DFT results

When a zirconium substitutional on tantalum in tetragonal VTa2O6 (space group P4_2/mnm, tetragonal) (1 in 8) is calculated with OFR2 (remark: not the ground state; doubtful: it includes the strain energy of another functional's geometry), the substitution energy is -2.08 eV.
When a neutral W-on-Mn antisite in VWMoMn (space group F-43m) (32-atom cell) is calculated with r2SCAN+rVV10 (remark: doubtful: the moment doesn't fit the electron count, so bands are partly filled on this k-mesh), the net μ_spin per cell is 3.349 μB and the maximum spin magnetic moment on a single atom is 1.868 μB.
When a germanium substitutional on boron in monoclinic AgBa2B2O6 (space group C2/m, monoclinic) (1 in 6) is calculated with DFT-HSE06, the substitution energy is 1.55 eV.
We ran GW (G0W0@PBE) on tetragonal ordered Sn0.5Ge0.5C (space group P-4m2, tetragonal) and found that its calculated energy band gap is 1.76 eV.
We ran DFT-r2SCAN on a neutral silicon vacancy (site 9 of 9) in monoclinic Ge4Si9C (space group Cm, monoclinic) (28-atom cell, from the pure elements) (remark: doubtful: it includes the strain energy of another functional's geometry) and found that its ΔE_f is 3.27 eV.
We ran DFT-r2SCAN on a (100)-oriented surface of monoclinic AuKCl2 (space group C2/m, monoclinic) (4.1 Å film) and found that its specific surface energy is 0.09 J/m^2.
We ran DFT-HSE06 on a neutral Te vacancy in HgZn2Se2Te (space group P3m1) (24-atom cell, from the pure elements) (remark: doubtful: it includes the strain energy of another functional's geometry) and found that its ΔE_f is 1.89 eV.
When a silicon substitutional on bismuth in orthorhombic CrBiO3 (space group Pnma, orthorhombic) (1 in 8) is calculated with r2SCAN+rVV10 (remark: not the ground state), the net μ_spin per cell is 23 μB and the maximum spin magnetic moment on a single atom is 2.519 μB.